gaseous CH3CH2I | PBE0-D3(BJ) | C-H distance 1.09 Å | C-C distance 1.51 Å | C-I distance 2.15 Å
gas-phase oxidative addition MoCp(CO)(NO) + CH4 → MoH(CH3)Cp(CO)(NO) | ωB97X-D3(BJ) | C-H distance (broken bond, in the product) 3.62 Å | C-H Mayer bond order (broken bond, in the product) 0.00 | Mo-C distance (new bond in the product) 2.22 Å | Mo-C Mayer bond order (new bond in the product) 1.04 | Mo-H distance (new bond in the product) 1.69 Å | Mo-H Mayer bond order (new bond in the product) 0.76
transition state of the gas-phase abstraction Ir(MeCp)(chd) + CH3 → Ir(cyclo[CH2CHCHCHCHCH])(MeCp) + CH4, doublet path; chd: 1,3-cyclohexadiene | ωB97X-D3(BJ) | C-H distance (breaking bond) 1.28 Å | C-H Mayer bond order (breaking bond) 0.55 | C-H distance (forming bond) 1.42 Å | C-H Mayer bond order (forming bond) 0.49
transition state of the gas-phase abstraction Ni(tmeda)Cl2 + CH3 → Ni(CH3N(CH2)CH2CH2N(CH3)CH3)Cl2 + CH4, doublet path; tmeda: tetramethylethylenediamine | ωB97X-D3(BJ) (remark: spin-contaminated) | C-H distance (breaking bond) 1.35 Å | C-H Mayer bond order (breaking bond) 0.44 | C-H distance (forming bond) 1.51 Å | C-H Mayer bond order (forming bond) 0.31